Computed values

Within PET-OMat-S (machine-learned potential), monoclinic SrCaAu3Ag (C2) (remark: doubtful: the cell and its end members may not have kept one structure) is found to have an enthalpy of mixing ΔH_mix from the Fmmm end members Sr2Au3Ag and Ca2Au3Ag of 4.592 meV atom⁻¹.